Simulation summary

Pt4GeSi3 (Pm), -0.5% biaxial strain in the (001) plane / DFT (PBE) / lattice constant a: 5.681 Å / lattice constant b: 3.633 Å / lattice constant c: 6.078 Å / density: 12.41 g/cm³ / mean distance to the nearest neighbour: 2.445 Å / shortest distance from Pt to its first shell of neighbours: 2.417 Å
O₄SnTi₃ (Imm2) / DFT (PBEsol) / lattice constant a: 2.803 Å / lattice constant b: 12.38 Å / lattice constant c: 5.215 Å / density: 5.986 g/cm³ / mean distance to the nearest neighbour: 2.103 Å